With B3LYP-D4/C-PCM, we obtain for the fifth transition state in the aqueous cleavage of the Si-N bond of SiF3-N(SiH3)2 (a cluster model of silicon nitride) by H2O2 (keeping its O-O bond) (3 further explicit waters, etchant at 1 mol/L, associative path; at this point: 3 H transfers) a distance between the central Si and the leaving N of 2.004 Å and a magnitude of the imaginary frequency ν‡ of 616 1/cm. With r2SCAN+rVV10, we obtain for one He atom in amorphous LaAlO3 (at one cell's bottleneck, in a ring of 2 Al, 2 La and 4 O atoms, centred 1.83 Å from the nearest atom of the undisturbed glass, closest contact He to O 2.09 Å, at the transition state) (remark: a learned potential made the glass; the top is approximate, as no saddle converged) a net charge on the He atom by Bader partitioning of -0.06 e, a max. atomic displ. (host atoms) of 0.27 Å and a distortion energy of the glass matrix of 0.28 eV. With DD-r2SCAN, we obtain for a pair made of a N dopant on an O site and a vacant In site in c-indium sesquioxide (on the In site with 6 O neighbours at a mean 2.19 Å, net spin 1 μB at charge +1 and 2 μB at charge 0, in a metastable form at charge +1) (remark: one charge is never the lowest (negative U); from an extrapolated curve; such values missed their lab check) a Franck–Condon relaxation energy in charge state 0 after a vertical transition from charge state +1 of 1.70 eV and a Huang–Rhys factor on the q = 0 potential energy surface, starting from the q = +1 structure of 57. Calculations on anatase TiO2:La,W (2 La and 1 W at Ti sites, 8-formula-unit cell) (lowest arrangement found, stress-free, space group P1, the ideal anatase cell's axes a ≤ b, single domain at 0 K and fixed strain) with PBEsol (remark: the same calculation in r2SCAN+rVV10 missed its lab check; the anatase cell is probably only metastable; the anatase cell is partly reconstructed) yield an effective k value along a over ±1 MV/cm of 25.7, a field-induced polarization along a at 1 MV/cm (stiffer sense) of 2.19 μC/cm², an ESD at 1 MV/cm along a (stiffer bias polarity) of 1.09 J/cm³, an induced polarization P_ind (1 MV/cm, E ∥ a, softer sense) of 2.20 μC/cm² and a stored energy density ∫E dP from 0 to 1 MV/cm along a, in the softer sense of 1.10 J/cm³. With DD-PBE0 on HSE06 geometries, we obtain for Fe on Mg's site in MgO in Fm-3m (charge -1, spin 3/2, about D2h symmetry, nucleus: Mg with 6 O at 2.01 to 2.11 Å, 4.23 Å from the atom with the most spin, mean of 2 alike) (remark: the isotropic part lacks core polarization) a ²⁵Mg isotropic hyperfine coupling constant of -0.59 MHz and an anisotropic ²⁵Mg hyperfine coupling constant b (A∥ = a + 2b) of -0.09 MHz. Calculations on an In atom (neighbours O at 2.09, 2.18, 2.27, 2.28 and 2.38 Å; H at 1.79 Å; nearest metal Zn at 2.95 Å; 1.79 Å from the defect) at an O vacancy with one H 3.0 Å away (charge -1; as H on metal; the missing O was bonded to 1 Ga and 2 Zn; the metals nearest to the vacant site are Ga at 1.6 Å, Zn at 1.7 Å, Zn at 2.0 Å, Zn at 3.0 Å and Zn at 3.2 Å) in amorphous In-Ga-Zn oxide (In:Ga:Zn = 5:1:3) with LAK ΔSCF on r2SCAN geometries (remark: not checked against measurements; a learned potential made the glass; it may ionize in a larger cell; metals trap two of the electrons, and in HSE06 such forms are almost never as stable as charge +1; without the cell's charged background, about 0.2 eV higher per unit of positive charge) yield an In 3d BE shift vs. mean In BE of the defect-free film of -0.45 eV. Calculations on the product complex of the gas-phase abstraction Co(acac)2 + OH → Co(CH3C(O)CHC(CH2)O)(acac) + H2O (quintet; acac: acetylacetonate) with ωB97X-D3(BJ) yield a S − S(separated reactants) at 298 K and 1 bar of -121.8 J/(mol K), a length of the additional Co-O bond between the two reactants of 2.44 Å, a Co-O MBO (additional reactant–reactant bond) of 0.20, a total Hirshfeld charge of the reactant 1 fragment of 0.10 e and a total spin population on the atoms of the first reactant of 3.98. Calculations on the reaction La-O + CH3OH → La-OCH3 + H-O of one molecule with one La-O bond in amorphous phase of La2O3 (lowest found in a search over such bonds) with rev-vdW-DF2 on r2SCAN+rVV10 geometries (remark: the same calculation in r2SCAN+rVV10 missed its lab check on reaction energies; a learned potential made the glass; the search is unsure in glasses with a metal; may be too high, as the bonds picked for it gave no value; the attacked bond doesn't fully break) yield an E(product) − E(empty glass) − E(free molecule) of -0.73 eV. With harmonic transition-state theory on rev-vdW-DF2, we obtain for SiH4* → SiH3* + H* on the Si-terminated NiSi2(111) surface with 7.8 CO/nm² preadsorbed (1.15 nm² cell) (remark: this method missed its lab check on clean surfaces' barriers; the layer has a lower arrangement that the search missed; counts from the reactant's rearranged layer; the top may be too high, as its layer is in a higher form than the reactant's; the layer is metastable; only an estimate, as no saddle converged) a log10 of the reactive sticking probability at 300 °C, assuming no blocking by the layer of -5.3. With HSE06 on r2SCAN geometries, we obtain for an In atom (bonded to 5 O; to 6 O without the defect; 2.46 Å from the defect) at an O vacancy (charge +2; the missing O was bonded to 2 In and 1 Zn; nearest metals Zn at 2.1 Å, In at 2.5 Å, In at 2.5 Å, Zn at 2.6 Å and In at 3.4 Å) in amorphous In-Zn oxide (In:Zn = 5:1) (remark: such values missed their lab check, which had only other elements; a learned potential made the glass; the sign means little, as η is near 1) a ¹¹⁵In nuclear quadrupole coupling constant (C_Q) of -252 MHz. Calculations on a pair made of a Ge dopant on a Zr site and a Si dopant on a Zr site in monoclinic zirconium oxide in P21/c (charge -1, spin 1/2, about C1 symmetry, nucleus: O with 3 Zr at 2.15 to 2.29 Å and 1 Ge at 2.36 Å, 2.36 Å from the atom with the most spin) with HSE06 (remark: this charge is never the stable one) yield a ¹⁷O A_iso of -57.1 MHz, a ¹⁷O anisotropic HFCC A_aniso (A∥ = A_iso + 2A_aniso) of -14.2 MHz, an electric quadrupole interaction constant eQV_zz/h of O-17 of 1.03 MHz, an asymmetry parameter η of 0.71, an integrated spin magnetization in the atom's Voronoi volume of 0.098 electrons and a s contribution to the site's PAW-sphere spin magnetisation of 0.007 electrons. Calculations on a polar Pca2_1 HfO2(001) slab between the Ti faces of two TiN(111) electrodes shorted together (8 cation planes thick, rock-salt TiN strained to fit the film, abrupt single-domain model, polarization counted from cubic fluorite, with 1/2 O removed and 1/2 N added for each outermost cation at its top interface, polarized toward the top interface) with spin-polarized r2SCAN+rVV10 on geometries relaxed without spin (remark: not checked against measurements; includes any change in the interface's reconstruction) yield an energy change from the stoichiometric interface (relative to O2 and N2 at 0 K, uncorrected) of 1.77 eV per O replaced. Calculations on an O atom (bonded to 1 Al at 1.81 Å and 2 Ga at 1.91 Å; 1.9 Å from the defect's centre; 0.3 Å into the amorphous Al2O3 from the interface) at a Ga dangling bond (backed by two As and one O) (charge 0; spin moment 1 μB; 0.5 Å into the GaAs from the interface) in a stack of Al2O3 on Ga-terminated GaAs(001) with PBEsol ΔSCF on HSE06 geometries (remark: atoms' shifts narrowly missed their lab check; one small model of the interface; the mean of any spin-split line) yield a ΔEB(O 1s) referenced to the average line position inside the a-Al2O3 layer without the defect of -1.21 eV. Calculations on a hydroxyl's O at interstitial H (charge -1; with two electrons trapped on metals) in non-crystalline In-Zn oxide of metal composition In:Zn = 1:1 with LAK ΔSCF on r2SCAN geometries (remark: a learned potential made the glass; most sites may ionize in a larger cell; some sites aren't minima in HSE06; most sites include a lasting rearrangement of the glass; most sites are probably less stable than at charge +1) yield a site-to-site variation (1σ) in the O 1s core-level shift across 30 sites of 0.46 eV. With HSE06, we obtain for Sn on P's site in zinc-blende GaP in F-43m (charge +1, spin 1, about C3v symmetry, nucleus: Sn with 4 Ga at 2.53 to 2.65 Å, part of the defect and with the most spin) (remark: the ground state is unsure; the isotropic part lacks core polarization) a smallest-magnitude principal value of the ¹¹⁹Sn hyperfine tensor of 113 MHz, an intermediate-magnitude principal component of the tin-119 hyperfine interaction of 113 MHz and a largest-magnitude principal value of the ¹¹⁹Sn hyperfine tensor of 599 MHz. With rev-vdW-DF2, we obtain for a 5-layer MoSe2 film with layer sequence AbA CaC AbA BcB CaC (sites lettered from the bottom, anions in capitals) (remark: not checked against measurements) an Ev vs. top-surface vacuum level of -5.304 eV and a conduction band edge Ec relative to the vacuum level on the upper side of -4.424 eV. Calculations on the reaction Rh(C2H4)2(Cp)* → Rh(C2H4)2* + (Cp)* on Rh(211) precovered with 7.9 O per nm² (1.78 nm² cell) with r2SCAN+rVV10//rev-vdW-DF2 (remark: the same calculation in rev-vdW-DF2 missed its lab check on clean surfaces' barriers; the layer rearranges into a higher form than its reference, and a lower one may exist; an adsorbate's ring lies on the surface, and has nearly left its metal; an adsorbed state may be short-lived; only an estimate, as no saddle converged; the slab's lower magnetic state isn't used; the top lies below the separated reactants or products) yield an energy barrier for the surface reaction from the adsorbed initial state of -0.32 eV. With r²SCAN, we obtain for a pair made of a B dopant on an Al site and a N interstitial in 2H-aluminium nitride (charge -1, Cs symmetry, atom: the defect's B, with 4 N as neighbours) an on-site IFC along the stiffest principal axis (rest of the lattice fixed) of 34.0 eV/Å², a middle eigenvalue of the on-site force-constant matrix with all other atoms held fixed of 16.6 eV/Å² and a lowest eigenvalue of the single-atom Hessian (all other atoms frozen) of 12.1 eV/Å². Calculations on the precursor complex in the gas-phase ligand metathesis of RhH2Cl with AlH3 giving RhH3 and AlH2Cl (singlet) with ωB97X-D3(BJ) yield a S − S(separated reactants) at 298 K and 1 bar of -136.5 J/(mol K), a length of the additional Rh-Al bond between the two reactants of 2.41 Å, a Rh-Al MBO (additional reactant–reactant bond) of 0.69, a length of the additional H-Al bond between the two reactants of 1.97 Å, a H-Al MBO (additional reactant–reactant bond) of 0.21 and a total Hirshfeld charge of the reactant 1 fragment of -0.01 e. Calculations on the exchange reaction SiH3OCH3(g) + BH3(g) → SiH4(g) + BH2OCH3(g) with ωB97X-D3(BJ) yield an internuclear separation of the reacting Si–O bond in the first reactant of 1.65 Å, a Mayer bond order of the reacting Si-O bond in the first reactant of 1.13, a net charge on the Si atom in reactant 1 by Hirshfeld partitioning of 0.38 e, a length of the reacting B–H bond in the second reactant of 1.20 Å, a Mayer bond order of the second reactant's reacting boron–hydrogen bond of 0.98 and a Hirshfeld charge on B in the second reactant of 0.18 e. With ωB97X-D3(BJ), we obtain for the gas-phase protolysis MoCp2Cl2 + HI → MoCpCl2I + CpH a S(TS) − S(reactants) at 298 K and 1 bar, triplet path, step 1 of 2, reactants at infinite separation of -132.1 J/(mol K) and a ZPVE correction to ΔH‡ (triplet path, step 1 of 2, separated-reactant reference) of -5.6 kJ mol⁻¹. Calculations on the gas-phase dissociative ionization e⁻ + Al(iPr)3 → Al(iPr)2 + iPr⁺ + 2 e⁻ with CCSD(T)//ωB97X-D3(BJ) (remark: not checked against measurements) yield a thermochemical reaction threshold ΔE(0 K) of 10.47 eV. Calculations on the reaction Ir(CH2CHCH2)2* → Ir(CH2CHCH2)(CH2CHCH)* + H* on Ir(111) with r2SCAN+rVV10//rev-vdW-DF2 (remark: the same calculation in rev-vdW-DF2 missed its lab check) yield an energy barrier for the surface reaction from the adsorbed initial state of 0.34 eV. With r²SCAN, we obtain for an O atom (bonded to 3 In and 1 Zn; 3.15 Å from the defect) at an O vacancy holding two H (charge +2; as one H on metal and a hydroxyl; the missing O was bonded to 3 In and 1 Zn; nearest metals In at 2.0 Å, Zn at 2.3 Å, In at 2.4 Å, In at 2.8 Å and Zn at 2.8 Å) in a-InGaZnO (In:Ga:Zn = 2:1:3) (remark: such values missed their lab check; a learned potential made the glass) an oxygen-17 quadrupolar coupling C_Q of 2.46 MHz and an electric field gradient asymmetry parameter of 0.48. Calculations on a pair made of a P dopant on a C site and a H interstitial defect in 4H-carborundum in P63mc (on the quasi-cubic site of C, net spin 1 μB at charge +1 and 0 μB at charge 0, in a metastable form at charge +1) with DD-r2SCAN (remark: one charge is never the lowest (negative U); such values missed their lab check) yield a vertical emission energy for radiative electron capture at charge state +1 of 2.23 eV, a vertical optical ionization energy, electron to the conduction band, initial charge state 0 of 3.42 eV, a vertical emission energy for radiative capture of a hole by the defect in charge state 0 of 0.08 eV and a vertical optical ionization energy, hole to the valence band, initial charge state +1 of 1.27 eV. Calculations on a substitutional W impurity in α-germanium (at the measured lattice, charge -1, spin 1/2, about D2d symmetry, nucleus: Ge with 1 W at 2.45 Å and 3 Ge at 2.45 to 2.46 Å, 2.45 Å from the atom with the most spin, mean of 4 alike) with PBEsol on HSE06 geometries (remark: the isotropic part lacks core polarization) yield an isotropic ⁷³Ge hyperfine constant of 13.5 MHz and a b(⁷³Ge) (hyperfine tensor with A∥ = a + 2b) of 0.26 MHz. Calculations on Ca,Mo-codoped polar orthorhombic ZrO2 (Pca2₁) with 6.25% Ca and 6.25% Mo on the cation sites (stress-free, one quasi-random Zr28Ca2Mo2O64 cell) with PBEsol (remark: not checked against measurements) yield a lattice constant a of 5.260 Å, a unit-cell parameter b of 5.057 Å and a unit-cell edge c of 5.082 Å. With RPBE//r2SCAN+rVV10, we obtain for the reaction Ga(hfac)2* + F* + Hhfac(g) → Ga(hfac)3* + HF(g) at a top Ga atom (originally bonded to 3 N and 3 F) on GaN(0001), with three F for every four top Ga atoms (1.40 nm² cell) (remark: not checked against measurements; a state may be metastable; crowded by its periodic images; the polar slab has an unscreened field) a reaction energy of ligand uptake of 1.40 eV. Calculations on an O atom (neighbours Zn at 1.96 Å (which has 4 O), In at 2.18 Å (5 O), In at 2.19 Å (6 O), In at 2.20 Å (5 O); 2.42 Å from the defect) at an O vacancy (charge +2; the missing O was bonded to 2 In and 2 Zn; nearest metals Zn at 2.1 Å, In at 2.4 Å, Zn at 2.5 Å, In at 2.7 Å and In at 3.2 Å) in non-crystalline In-Zn oxide of metal composition In:Zn = 2:1 (1 eV broadening, energy scale calibrated to ZnO's measured peak) with r2SCAN with a full core hole (remark: such values missed their lab check; a learned potential made the glass) yield an oxygen K-edge XAS onset (0.25 Mb cross-section threshold) of 531.51 eV, a center of mass of the O K-edge XAS spectrum between 528 and 548 eV of 538.50 eV, a position of the 1st of 3 absorption peaks at the O K edge of 534.1 eV, an O K-edge photoabsorption peak location (no. 2 of 3) of 536.2 eV and a photon energy at the 3rd of 3 O K-edge absorption maxima of 538.3 eV. With LAK on r2SCAN geometries, we obtain for an In atom (bonded to 5 O; 2.50 Å from the defect) at interstitial H (charge -1; as H on metal; nearest metals Ga at 1.6 Å, In at 2.5 Å, Ga at 2.7 Å, Ga at 2.8 Å and In at 3.5 Å) in non-crystalline In-Ga oxide of metal composition In:Ga = 1:2 (remark: such values missed their lab check, which had only other elements; a learned potential made the glass; usually not the lowest form at this charge; includes a lasting rearrangement of the glass) a ¹¹⁵In nuclear quadrupole coupling constant (C_Q) of 261 MHz. Calculations on a pair made of a Ca dopant on an Al site and a Cl dopant on an O site in α-aluminium oxide (charge +2, spin 1, about C1 symmetry, nucleus: O with 4 Al at 1.87 to 2.24 Å and 1 O at 2.11 Å, with the most spin) with HSE06 yield a ¹⁷O A_iso of -30.1 MHz, a ¹⁷O anisotropic HFCC A_aniso (A∥ = A_iso + 2A_aniso) of -46.2 MHz, an electric quadrupole interaction constant eQV_zz/h of O-17 of -9.53 MHz, an asymmetry parameter η of 0.35, an integrated spin magnetization in the atom's Voronoi volume of 0.564 electrons and a s contribution to the site's PAW-sphere spin magnetisation of 0.011 electrons. With LAK on r2SCAN geometries, we obtain for cubic ZnS (F-43m) with I on 3.12% of the S sites (8.0×10²⁰ cm⁻³) (periodic array of neutral dopants, at the undoped r2SCAN lattice, no spin-orbit coupling) (remark: the same calculation in HSE06 missed its lab check) a calculated ΔEg on doping (host-like band edges) of -0.001 eV.